Calculated properties

| Crystal | Symmetry | Case | Functional | Result |
|---|---|---|---|---|
| trigonal Ge2Bi2S5 | P-3m1, No. 164 | - | r2SCANh | theoretical minimum direct band gap 1.139 eV; median of the energy distribution of optical transitions 3.285 eV |
| rhombohedral BiTlNaCs | R3m, No. 160 | - | HSEsol | theoretical minimum direct band gap 1.083 eV; harmonic mean of the directional hole effective masses 0.420 mₑ |
| Cs2UO4 | Cmmm | +3% uniaxial strain along [100], other dimensions held | hybrid DFT (HSE06) | theoretical minimum direct band gap 4.013 eV; ΔE vs. the undeformed cell 2.582 meV atom⁻¹; uniaxial tensile stress (negative in compression) 0.989 GPa |
| rhombohedral AgK5As2 | R-3m, No. 166 | - | hybrid DFT (HSE06) | theoretical minimum direct band gap 1.385 eV |
| monoclinic Cd2Ag3AsO6 | C2/m, No. 12 | under +3.6% shear between [010] and [100] | hybrid DFT (HSE06) | theoretical minimum direct band gap 1.427 eV; ΔE vs. the undeformed cell 2.474 meV atom⁻¹; τ_shear 1.558 GPa |
| triclinic CH3N3O2Se | P-1, No. 2 | - | r2SCAN+D3(BJ) | theoretical minimum direct band gap 3.956 eV |
| elpasolite GaKCs2F6 | - | - | TM | theoretical minimum direct band gap 6.479 eV |
| monoclinic C4H6As10 | P21/c, No. 14 | - | DFT (r2SCAN) | theoretical minimum direct band gap 0.424 eV |
| monoclinic TiPbGeO5 | C2/c, No. 15 | at the lattice parameters of CaTiGeO5 | hybrid DFT (HSE06) | theoretical minimum direct band gap 2.964 eV |
| monoclinic WTeO6 | P2/m, No. 10 | - | WC | theoretical minimum direct band gap 1.148 eV |
| monoclinic ordered Al0.5Ga0.5VO4 | Cm, No. 8 | at the lattice parameters of AlGaNb2O8 | hybrid DFT (HSE06) | theoretical minimum direct band gap 3.595 eV |
| AuRhS2 | P2/c | - | hybrid DFT (HSE06) | theoretical minimum direct band gap 1.025 eV; harmonic mean of the directional hole effective masses 0.320 mₑ |
| orthorhombic Ga6InAs5P2 | Imm2, No. 44 | - | hybrid DFT (HSE06) | theoretical minimum direct band gap 1.392 eV |
| CaB2S4 | Cccm | - | LAK | theoretical minimum direct band gap 2.736 eV |
| C3H5N3O8 | Cmc21 | -1% biaxial strain in the (001) plane | rVV10 | theoretical minimum direct band gap 3.458 eV |
| trigonal Pb3Mg3Se5Te | P3m1, No. 156 | at the lattice parameters of Mg3Hg3Se5Te | DFT (r2SCAN) | theoretical minimum direct band gap 1.202 eV |